DFT results

According to r2SCAN, AsBr6Cs2K (Fm-3m) has a ΔEf of -1.42 eV atom⁻¹.

At the r2SCAN level, the (121) surface plane of perovskite neodymium scandate (remark: 4f levels left out) shows an ionization potential of 6.20 eV.

At the HSE06 level, Na2OSb2Sc2 (I4/mmm) (remark: without spin-orbit coupling) shows a calculated bandgap energy of 0.15 eV.

According to AMSET (on r2SCAN's bands), Bi2O6Ra3 (I4/mmm) has an electron mobility in the cell of 13.6 cm2/V·s and a hole drift mobility in the PV cell of 72.6 cm2/V·s.